DFT results

formula & theory & remark & result \\
\hline
TaN (10$\bar{1}$1) [P$\bar{6}$2m] on SrMoO$_{4}$ (001) & r2SCAN+rVV10 & this method failed a lab check: work of separation & W$_{sep}$ 1.72 J/m^2 \\
cubic CdSe (110) on LaInO$_{3}$ (001) & r2SCAN+rVV10 & - & W$_{sep}$ 1.17 J/m^2; closest atomic contact across the interface 2.27 angstrom; interface dipole barrier 0.72 eV \\
Hf (0001) on Pd$_{3}$Sn (111) & r2SCAN+rVV10 & - & W$_{sep}$ 4.04 J/m^2; closest atomic contact across the interface 2.58 angstrom; contact potential -0.21 eV \\
Pt$_{3}$Sn (111)–ThO$_{2}$ (110) interface & r2SCAN+rVV10 & this method failed a lab check: a work of adhesion's change between two substrates & W$_{sep}$ 1.07 J/m^2; work of adhesion (limited to the metal's work of cohesion) 1.07 J/m^2; contact angle 112 ° \\
rhombohedral MoS$_{2}$ (0001) on Mg$_{2}$PN$_{3}$ (100) & r2SCAN+rVV10 & - & W$_{sep}$ 0.48 J/m^2; closest atomic contact across the interface 2.77 angstrom; interface dipole barrier 0.85 eV \\
R-3m Bi(0001) on P42/mnm TaO2(100) & r2SCAN+rVV10 & - & W$_{sep}$ 0.29 J/m^2; closest atomic contact across the interface 2.84 angstrom; contact potential -0.72 eV \\
cubic TaN (100) on LaAsTe (101) & r2SCAN+rVV10 & this method failed a lab check: work of separation & W$_{sep}$ 1.12 J/m^2 \\
NbP (103) on MgTiO$_{3}$ (10$\bar{1}$4) & r2SCAN+rVV10 & this method failed a lab check: work of separation & W$_{sep}$ 1.07 J/m^2 \\
Pd$_{3}$S (001) on LaNbO$_{4}$ (110) & r2SCAN+rVV10 & this method failed a lab check: work of separation & W$_{sep}$ 1.24 J/m^2 \\
Ca$_{4}$P$_{2}$O (001) on hexagonal BN (0001) & r2SCAN+rVV10 & - & W$_{sep}$ 0.34 J/m^2; closest atomic contact across the interface 3.07 angstrom; interface dipole barrier 0.54 eV \\
Im-3m Mo(110) on Fd-3m HfW2(110) & r2SCAN+rVV10 & - & W$_{sep}$ 5.29 J/m^2; closest atomic contact across the interface 2.64 angstrom; contact potential 0.57 eV \\
Sr (111)–Ta-terminated TaB$_{2}$ (0001) interface & r2SCAN+rVV10 & this method failed its lab check & W$_{sep}$ 2.10 J/m^2; work of adhesion (limited to the metal's work of cohesion) 0.86 J/m^2; contact angle 0 ° \\
AgGaSe$_{2}$ (101) on MgGeAs$_{2}$ (101), fit 2 & r2SCAN+rVV10 & - & W$_{sep}$ 0.84 J/m^2; minimum atom–atom separation across the interface 2.48 angstrom; interface dipole potential step 0.72 eV \\
Cu (100) on Ir$_{3}$Si (001) & r2SCAN+rVV10 & - & W$_{sep}$ 4.83 J/m^2; closest atomic contact across the interface 2.49 angstrom; contact potential -0.84 eV \\
AlSb (110) on Ga$_{2}$AsP (112) [zincblende (110)] & r2SCAN+rVV10 & - & W$_{sep}$ 0.85 J/m^2; closest atomic contact across the interface 2.41 angstrom; interface dipole barrier -0.06 eV \\
ZrSiS (001) on Ca$_{4}$As$_{2}$O (001) & r2SCAN+rVV10 & this method failed a lab check: work of separation & W$_{sep}$ 0.57 J/m^2 \\
TaTe$_{4}$ (110) on YB$_{2}$ (11$\bar{2}$0) & r2SCAN+rVV10 & - & W$_{sep}$ 1.40 J/m^2; closest atomic contact across the interface 2.28 angstrom; contact potential 0.85 eV \\
Sc$_{4}$C$_{3}$ (110) on GeSe (100) & r2SCAN+rVV10 & - & W$_{sep}$ 2.42 J/m^2; closest atomic contact across the interface 1.92 angstrom; interface dipole barrier -1.37 eV \\
SiTe$_{2}$ (0001) on AlGa$_{3}$N$_{4}$ (010) [wurtzite (11-20)] & r2SCAN+rVV10 & this method failed a lab check: work of separation & W$_{sep}$ 0.34 J/m^2 \\
C2/c Ba2ZnO3(001) on Fd-3m Ge(100) & r2SCAN+rVV10 & - & W$_{sep}$ 1.26 J/m^2; closest atomic contact across the interface 1.87 angstrom; interface dipole barrier -2.29 eV \\
CuAlS$_{2}$ (101) on AlP (110) & r2SCAN+rVV10 & - & W$_{sep}$ 0.71 J/m^2; closest atomic contact across the interface 2.16 angstrom; interface dipole barrier 0.27 eV \\
Pmmn RuB2(110) on Pmmn Cu3Ge(001) & r2SCAN+rVV10 & - & W$_{sep}$ 2.55 J/m^2; closest atomic contact across the interface 2.04 angstrom; contact potential 0.72 eV \\
ZrMo$_{2}$ (111) on Ta$_{4}$AlC$_{3}$ (0001) & r2SCAN+rVV10 & - & W$_{sep}$ 5.82 J/m^2; closest atomic contact across the interface 2.82 angstrom; contact potential -0.22 eV \\
HoHg (100) on WO$_{3}$ (001) & r2SCAN+rVV10 & this method failed a lab check: work of separation & W$_{sep}$ 4.25 J/m^2 \\
ScAl$_{3}$N$_{4}$ (010) [wurtzite (11-20)] on ZnSnF$_{6}$ (01$\bar{1}$2) & r2SCAN+rVV10 & - & W$_{sep}$ 2.13 J/m^2; closest atomic contact across the interface 1.74 angstrom; interface dipole barrier -3.37 eV \\
Cr(110) on InTaO4(010) (wolframite structure) & r2SCAN+rVV10 & this method failed a lab check: a work of adhesion's change between two substrates & W$_{sep}$ 2.41 J/m^2; work of adhesion (limited to the metal's work of cohesion) 2.41 J/m^2; contact angle 103 ° \\
AlAs (110) on Sb$_{2}$S$_{3}$ (100) & r2SCAN+rVV10 & - & W$_{sep}$ 0.40 J/m^2; closest atomic contact across the interface 2.41 angstrom; interface dipole barrier 0.74 eV \\
Ti$_{3}$Ge (101) on TaO$_{2}$ (100) & r2SCAN+rVV10 & - & W$_{sep}$ 2.74 J/m^2; closest atomic contact across the interface 1.91 angstrom; contact potential -0.84 eV \\
Pbam Bi2Al4O9(100) on P-4m2 AlInP2(112) [zincblende (110)] & r2SCAN+rVV10 & - & W$_{sep}$ 0.87 J/m^2; closest atomic contact across the interface 1.78 angstrom; interface dipole barrier -2.48 eV \\
Pm-3m NiAl(110) on F-43m HoNiSb(110) & r2SCAN+rVV10 & this method failed a lab check: work of separation & W$_{sep}$ 2.06 J/m^2 \\
P63mc BeO(10-10) on Cmcm SnSe(010) & r2SCAN+rVV10 & - & W$_{sep}$ 0.45 J/m^2; closest atomic contact across the interface 2.82 angstrom; interface dipole barrier -0.16 eV \\
TiSe$_{2}$ (0001) on CoCr$_{2}$O$_{4}$ (111) & r2SCAN+rVV10 & this method failed a lab check: work of separation & W$_{sep}$ 0.41 J/m^2 \\